Simulation summary

Compound; Space group; Case; Method; Result
monoclinic Se8S; C2; -; r²SCAN+rVV10; V/N 26.6 Å3/atom
pyrochlore yttrium hafnate; -; -; an optimally tuned hybrid with spin-orbit coupling; calculated Eg 5.53 eV
tetragonal intermetallic Ta5PtZn2 (001); P-4m2; -; r2SCAN; work function 4.63 eV
cubic LiBa4Lu3H6O6; Im-3m; -; r2SCAN; optical dielectric constant calculated with r2SCAN 4.22
trigonal In19As14Te7; P31m; -; r²SCAN+rVV10; bulk modulus 43 GPa
HgBe3Te4; P63mc; -; r²SCAN+rVV10; "G 31 GPa; modulus of elasticity 77 GPa"
beta-selenium(IV) oxide (100); Pmc2_1; -; r²SCAN+rVV10; E_surf 0.43 J/m²
hexagonal zirconium aluminum carbide (Zr4AlC3); P6_3/mmc; point defect Va(Al)⁰, Al-rich limit; r2SCAN; E_f 2.44 eV
tetragonal zinc beryllium selenide (ZnBe4Se5); I-4; -; r2SCAN; "ρ 4.53 g/cc; decomposition energy (negative if stable) 10 meV/atom; cohesive energy per atom 3.84 eV/atom"
rhombohedral zirconium beryllium carbide (Zr2Be2C3); R-3m; -; r2SCAN; calculated Eg 0.00 eV
HfSi2N4; P-3m1; (0001) surface; r2SCAN; E_surf 0.07 J/m²
LiPd2Al3; P-3m1; (10-10) surface; r2SCAN; work function 3.63 eV
cubic Be27PoS26; F-43m; -; a fit to the RPA's screening (on r²SCAN's bands); screening wave vector 1.31 Å⁻¹
tetragonal magnesium manganese hafnium oxide (MgMnHfO4); P4_122; -; r²SCAN+U; "G 62 GPa; modulus of elasticity 163 GPa"
BaSnGe; P3m1; start: HSE06; G0W0@HSE06; "lowest direct QP gap from one-shot GW starting from HSE06 0.28 eV; difference between the lowest direct and fundamental band gaps (E_dir − Eg) from G₀W₀ on top of HSE06 0.08 eV"
monoclinic zirconium tantalum carbide (Zr3Ta8C7); C2/m; -; r2SCAN; "ρ 12.14 g/cc; decomposition energy (negative if stable) 121 meV/atom; cohesive energy per atom 8.13 eV/atom; density of states at the Fermi level 0.36 per eV per atom"
monoclinic lithium cadmium tin sulfide (Li2CdSnS4); C2; -; r²SCAN+rVV10; heat of formation -0.97 eV/atom
tetragonal Be2BPN4; I-4; -; r2SCAN; "G 238 GPa; modulus of elasticity 553 GPa"
monoclinic gadolinium titanium oxide (Gd15Ti9O40); Pm; -; HSE06; calculated Eg 2.66 eV
orthorhombic UFe2SiC; Cmcm; -; r2SCAN; V/N 13.6 Å3/atom
Sn2Ge3O8; R-3m; -; HSEsol; calculated Eg 4.29 eV
orthorhombic lanthanum aluminum carbide (La3AlC3); Pmma; -; r²SCAN+rVV10; "ρ 5.24 g/cc; decomposition energy (negative if stable) -9 meV/atom; cohesive energy per atom 6.03 eV/atom; density of states at the Fermi level 0.48 per eV per atom"
SnGeTeS; R3m; -; HSE06; calculated Eg 0.66 eV
Pd6Ge2Te; P-62m; -; r²SCAN+rVV10; bulk modulus 152 GPa